When monoclinic barium platinum gallium antimonide (Ba2Pt6GaSb) (C2/m) is calculated with r²SCAN (remark: metallic, and in good metals electrons carry most of the heat), the Pugh ratio (K/G) is 2.80, the P-wave velocity V_P is 3.51 km s⁻¹, the speed of sound (transverse waves) is 1.73 km s⁻¹, the average sound velocity is 1.94 km s⁻¹, the Debye temp. is 203 K and the minimal lattice thermal conductivity (k_min) is 0.48 W/m-K.